First-principles data

crystal, symmetry, theory, "E_mix (ref. Hf₂TiN and Hf₂ZrN, both Immm) [meV per atom]"
Hf₄ZrTiN₂, C2/m, PET-MAD-S 1.6 (machine-learned potential), 20.70